Computed values

compound & case & functional & length of the shortest nitrogen–carbon bond [Å] & longest N–C bond length [Å] & length of the N–Hf bond [Å] & r(N_ads–Al_surf) [Å] & vertical distance above the highest heavy atom of the adsorbate-free surface [Å] \\
\hline
adsorbate-free Al (111) facet & N atom (bonded to 2 C and Hf, and to Al of the surface; one of 2 alike) of intact adsorbed Hf(NEtMe)4, surface concentration Γ = 0.69 nm⁻² & r²SCAN+rVV10 & 1.48 & 1.49 & 2.37 & 1.98 & 2.6 \\